Crystal; Symmetry; System; Theory; Volume [A^3/atom]
NaCd2GaSe3S; Cm; -; r²SCAN; 26.8
BiSbAlS4Br; Cm, #8; -1.6% (001) biaxial strain; r2SCAN+D3(BJ); 23.1
silver lanthanum double molybdate (LaAgMo2O8); I-4, #82; +1.5% (001) biaxial strain; r²SCAN; 14.1
Mg2Pb2SnS5; R3m, #160; uniaxial strain ε = -1.2% along [0001]; r²SCAN; 22.5